Calculations on Ca2 Cd1 In6 (P$\bar{3}$m1) with r2SCAN meta-GGA yield a bulk modulus B$_0$ of 45 GPa.

With PET-OMat-S (machine-learned potential), we obtain for H6 Pb1 Pt1 (R$\bar{3}$m) a bulk modulus B$_0$ of 38 GPa.

Calculations on Co2 Pd1 Pt1 (Pmmm) with DFT (PBEsol) yield a bulk modulus B$_0$ of 231 GPa.

Calculations on Cu1 Pd2 Sn1 (P4/mmm) with PET-OMat-S (machine-learned potential) yield a bulk modulus B$_0$ of 134 GPa.